Compound & Space group & System & Method & Remark & Isotropic ⁴⁵Sc hyperfine coupling a [MHz] & Axial ⁴⁵Sc hyperfine coupling b (A∥ = a + 2b) [MHz] \\
\hline
w-aluminum nitride & - & V$_{\mathrm{N}}$-Sc$_{\mathrm{Al}}$ pair, charge 0, spin 1/2, about Cs symmetry, nucleus: Sc with 4 N at 2.08 to 2.88 Å, part of the defect and with the most spin & HSE06 & transition-metal guests' couplings missed their lab check; the orbital term is left out, and may be large & 12.5 & 28.2 \\
orthorhombic HfO$_2$ (hafnia) & Pca2$_1$, no. 29 & Sc$_{\mathrm{Hf}}$-F$_{\mathrm{O}}$ pair, charge -1, spin 1/2, on the O site with 3 Hf at a mean 2.10 Å, about C1 symmetry, nucleus: Sc with 6 O at 2.11 to 2.36 Å and 1 F at 2.14 Å, part of the defect, 3.89 Å from the atom with the most spin & HSE06 & transition-metal guests' couplings missed their lab check; this charge is never the stable one; the electron may be partly the host's own & -2.40 & -0.62 \\
HfZrO$_4$ (HZO) & Pc, no. 7 & Sc$_{\mathrm{Hf}}$-F$_{\mathrm{O}}$ pair, polar orthorhombic phase, Hf and Zr in alternate (001) planes, charge -1, spin 1/2, on the O site with 2 Hf and 1 Zr at a mean 2.11 Å, about C1 symmetry, nucleus: Sc with 6 O at 2.11 to 2.34 Å and 1 F at 2.13 Å, part of the defect, 3.97 Å from the atom with the most spin & r2SCAN on HSE06 geometries & transition-metal guests' couplings missed their lab check & 0.59 & 0.28 \\
4H-silicon carbide & - & V$_{\mathrm{C}}$-Sc$_{\mathrm{Si}}$ pair, 4H polytype, charge 0, spin 1/2, on the hexagonal site of C and the quasi-cubic site of Si, about Cs symmetry, nucleus: Sc with 4 C at 2.13 to 2.91 Å, part of the defect, 2.84 Å from the atom with the most spin & HSE06 & transition-metal guests' couplings missed their lab check & 7.55 & 13.2 \\
monoclinic zirconium dioxide & - & Sc$_{\mathrm{Zr}}$-Cl$_{\mathrm{O}}$ pair, charge +1, spin 1/2, on the O site with 3 Zr at a mean 2.09 Å, about C1 symmetry, nucleus: Sc with 6 O at 2.01 to 2.30 Å and 1 Cl at 2.41 Å, part of the defect, 2.3 Å from the atom with the most spin & PBEsol on HSE06 geometries & transition-metal guests' couplings missed their lab check; this charge is never the stable one & -6.07 & 0.64 \\